DFT results

Compound; Symmetry; Theory; Mean longitudinal optical phonon energy [meV]
Bi2Ge3O9; P63/m; r²SCAN; 54
La2(SO4)3; C2/c; r²SCAN; 52
BiS2; C2/m; r2SCAN+rVV10 and r2SCAN; 24
YTa7O19 (yttrium tantalum oxide); P-6c2; r²SCAN; 81